Computed values

zinc-blende ZnS, substitutional Al on the Zn site by hybrid DFT (HSE06) (remark: further charges may be stable) -> transition level above valence band (+1/0) 3.33 eV, transition level below conduction band (+1/0) 0.04 eV [experiment: ZnS (zinc blende, F-43m): defect level below the conduction band = 0.18 eV (single crystal, for Al, donor, heavily doped, carrier density vs temperature)]
Cu2Al2TeS3 (space group C2), interstitial H by hybrid DFT (HSE06) (remark: further charges may be stable) -> transition level above valence band (+1/-1) 0.93 eV, transition level below conduction band (+1/-1) 1.45 eV
SrLaMgTaO6 (space group Pc, monoclinic), substitutional N on the O site, 2a position with (x, y, z) = (0.5, 0.03, 0.71) by hybrid DFT (HSE06) (remark: further charges may be stable) -> transition level above valence band (+3/+2) 1.26 eV, transition level below conduction band (+3/+2) 4.54 eV, transition level above valence band (+2/0) 1.82 eV, transition level below conduction band (+2/0) 3.98 eV, transition level above valence band (0/-1) 2.02 eV, transition level below conduction band (0/-1) 3.78 eV
PtS2 (space group R-3m), Cl on S's site by r²SCAN+rVV10 with HSE06 band edges -> transition level above valence band (+1/0) 1.30 eV, transition level below conduction band (+1/0) 0.78 eV, transition level above valence band (0/-1) 1.83 eV, transition level below conduction band (0/-1) 0.24 eV
La3CuSnSe7 (space group P63), Co on Sn's site by DD-RSH-CAM -> transition level above valence band (0/-1) 0.12 eV, transition level below conduction band (0/-1) 2.31 eV, transition level above valence band (-1/-2) 0.39 eV, transition level below conduction band (-1/-2) 2.05 eV
SrAs2O6 (space group P-31m), N on O's site by r²SCAN with HSE06 band edges -> transition level above valence band (+1/0) 1.29 eV, transition level below conduction band (+1/0) 4.30 eV, transition level above valence band (0/-1) 3.12 eV, transition level below conduction band (0/-1) 2.48 eV
Sc2Te3 (space group Fddd), interstitial H by r²SCAN+rVV10 with HSE06 band edges -> transition level above valence band (+1/-1) 0.31 eV, transition level below conduction band (+1/-1) 0.29 eV
YBO2Se (space group Cmc21, orthorhombic), B monovacancy by hybrid DFT (HSE06) -> transition level above valence band (+1/-1) 0.82 eV, transition level below conduction band (+1/-1) 2.46 eV, transition level above valence band (-1/-3) 2.10 eV, transition level below conduction band (-1/-3) 1.19 eV
ZnGaAsS (space group R3m, rhombohedral), S monovacancy by hybrid DFT (HSE06) (remark: further charges may be stable) -> transition level above valence band (+2/0) 0.51 eV, transition level below conduction band (+2/0) 1.41 eV, transition level above valence band (0/-2) 1.67 eV, transition level below conduction band (0/-2) 0.25 eV
Bi2ZnZrO6 (space group R3, rhombohedral), substitutional Al on the Zn site by r²SCAN with HSE06 band edges -> transition level above valence band (+1/0) 3.32 eV, transition level below conduction band (+1/0) 0.94 eV, transition level above valence band (0/-1) 3.40 eV, transition level below conduction band (0/-1) 0.86 eV
theta-Al2O3 (space group C2/m, monoclinic), vacancy-N pair (V_{Al}–N_{O}) by PBE0 (remark: N_O–v_Al(+2) can rearrange into a lower defect; N_O–v_Al can rearrange into a lower defect) -> transition level above valence band (+3/+2) 1.95 eV, transition level above valence band (+2/+1) 2.17 eV
Bi3InMo2O12 (space group C2/c, monoclinic), substitutional N on the O site, 8f site, fractional coordinates 0.09, 0.48, 0.09 by DD-RSH-CAM -> transition level above valence band (+3/+2) 1.39 eV, transition level below conduction band (+3/+2) 3.32 eV